- YAl3N4 (Cm, no. 8), point defect K_Y, ordered alloy: DD-RSH-CAM (remark: this charge state isn't settled) d_min(K–N), q = +4 2.57 angstrom, magnitude of the K displacement from its lattice site for defect charge +4 1.77 angstrom, d_min(K–N), q = +1 2.30 angstrom, magnitude of the K displacement from its lattice site for defect charge +1 0.29 angstrom, d_min(K–N), q = 0 2.28 angstrom, magnitude of the K displacement from its lattice site for defect charge 0 0.25 angstrom